DFT results

Within optB88-vdW//r²SCAN+rVV10, the reaction [C4H9S]* + WF6 → F* + [C4H9S]WF5* at a full inhibitor layer of butanethiol (bound by BuSH → C4H9S* + ½ H2; 6.1 per nm²), less one molecule per cell, on clean (110) facet of W (in-plane cell area 1.48 nm²) (remark: not checked against measurements; from a constrained structure, not a true saddle; the reference layer relaxed to a lower form) is found to have a transition-state level, with the zero of energy at the separated reactants of -0.92 eV and an activation barrier from the adsorbed state of 0.83 eV. The reaction Mn(EtCp)2 → Mn(EtCp)* + EtCp* (Mn(EtCp)2 = bis(ethylcyclopentadienyl)manganese) on clean (111) facet of Cu (in-plane cell area 0.88 nm²) was studied in r²SCAN+rVV10 (remark: this method missed its lab check on barriers; crowded by its periodic images; the gas's spin state is unsure), where its transition-state level, with the zero of energy at the separated reactants equals -1.52 eV. Within optB88-vdW//r²SCAN+rVV10, the reaction Ru(EtCp)(NC4H4) → C11H12NRu* + H* (by C-H scission, on the surface's metal atoms; Ru(EtCp)(NC4H4) = (ethylcyclopentadienyl)(pyrrolyl)ruthenium) at a full inhibitor layer of aniline (bound by aniline → C6H6N* + ½ H2; 4.5 per nm²) on bare TiN(100) slab (in-plane cell area 1.78 nm²) (remark: not checked against measurements; from a constrained structure, not a true saddle; the inhibitors move aside, over an unknown barrier) is found to have a transition-state level, with the zero of energy at the separated reactants of 4.05 eV and an increase in TS energy caused by the inhibitor, relative to the uninhibited surface, each at its best site of 4.63 eV. The reaction O-H* + Hf(NO3)4 → O-Hf(NO3)3* + HNO3 at a full inhibitor layer of acetic acid (bound by AcOH + OH* → C2H3O2* + H2O; 6.7 per nm²), less one molecule per cell, on OH-terminated amorphous HfO2 (6.7 OH nm⁻²) (in-plane cell area 1.19 nm²) was studied in HSE06-D3(BJ)//r²SCAN+rVV10 (remark: not checked against measurements; a surface atom is drawn up, over an unknown barrier; from a constrained structure, not a true saddle; one patch of a glass that a learned potential made), where its transition-state level, with the zero of energy at the separated reactants equals -0.14 eV, its activation barrier from the adsorbed state equals 1.38 eV and its increase in TS energy caused by the inhibitor, relative to the uninhibited surface, each at its best site equals 1.35 eV. The reaction [C2H3O2]* + CoCp(CO)2 → [C2H3O2]Co(C5H5)(CO)* + CO (CoCp(CO)2 = dicarbonyl(cyclopentadienyl)cobalt) at a full inhibitor layer of acetic acid (bound by AcOH + OH* → C2H3O2* + H2O; 3.4 per nm²), less one molecule per cell, on amorphous SiO2 with 4.1 OH per nm² (1.45 nm² cell) was studied in rev-vdW-DF2//r²SCAN+rVV10 (remark: not checked against measurements; an unconfirmed saddle; one patch of a glass that a learned potential made; the slab has a lower form), where its transition-state level, with the zero of energy at the separated reactants equals 1.38 eV and its activation barrier from the adsorbed state equals 2.00 eV. The reaction RuO4 → RuO3* + O* at a full inhibitor layer of (dimethylamino)dimethyl(octyl)silane (bound by SiMe2(nOct)(NMe2) → SiC12H28N* + ½ H2; 1.9 per nm²), less one molecule per cell, on clean (0001) facet of Ru (in-plane cell area 1.57 nm²) was studied in r²SCAN+rVV10 (remark: not checked against measurements; the reference layer relaxed to a lower form), where its transition-state level, with the zero of energy at the separated reactants equals -5.00 eV, its increase in TS energy caused by the inhibitor, relative to the uninhibited surface, each at its best site equals 0.26 eV and its reaction energy before product desorption, relative to the separated reactants equals -5.78 eV.